| crystal | system | functional | remark | result |
|---|---|---|---|---|
| a-InGaZnO₄ obtained at a quenching rate of 3 K ps⁻¹ | O atom (bonded to 1 In, 1 Ga and 1 Zn at 1.83 to 2.07 Å), defect-free, melt-quenched sample 8 | LAK on r2SCAN geometries | such values missed their lab check; a learned potential made the glass; the sign means little, as η is near 1 | ¹⁷O NMR quadrupolar coupling parameter C_Q 2.81 MHz |
| amorphous ternary oxide containing indium and gallium in a mole ratio of 1 to 5 | O atom (of a hydroxyl; neighbours Ga at 2.00 Å (which has 4 O), In at 2.05 Å (6 O); H at 0.979 Å; 0.98 Å from the defect) at interstitial H (charge -1; as a hydroxyl; nearest metals Ga at 2.5 Å, In at 2.6 Å, Ga at 2.7 Å, Ga at 3.0 Å and Ga at 3.1 Å) | LAK on r2SCAN geometries | such values missed their lab check; a learned potential made the glass; metals trap two of the electrons, and in HSE06 such forms are almost never as stable as charge +1; the sign means little, as η is near 1 | ¹⁷O NMR quadrupolar coupling parameter C_Q -6.35 MHz; quadrupole asymmetry parameter η 0.87 |
| amorphous multicomponent oxide with In, Ga and Zn cations in a mole ratio of 2:1:2 | O atom (bonded to 1 In, 1 Ga and 2 Zn; 3.11 Å from the defect) at interstitial H (charge -1; as H on metal; nearest metals Zn at 1.6 Å, Ga at 1.8 Å, In at 3.0 Å, Zn at 3.5 Å and In at 3.5 Å) | LAK on r2SCAN geometries | such values missed their lab check; a learned potential made the glass; usually not the lowest form at this charge; includes a lasting rearrangement of the glass | ¹⁷O NMR quadrupolar coupling parameter C_Q -1.56 MHz |
| amorphous In-Ga-Zn oxide (In:Ga:Zn = 4:2:3) | O atom (bonded to 2 In, 1 Ga and 1 Zn; 3.93 Å from the defect) at interstitial H (charge -1; as a hydroxyl; nearest metals Ga at 2.2 Å, Zn at 2.2 Å, Ga at 2.5 Å, Zn at 2.6 Å and In at 3.1 Å) | r2SCAN | such values missed their lab check; a learned potential made the glass; metals trap two of the electrons, and in HSE06 such forms are almost never as stable as charge +1; includes a lasting rearrangement of the glass | ¹⁷O NMR quadrupolar coupling parameter C_Q -1.79 MHz; quadrupole asymmetry parameter η 0.48 |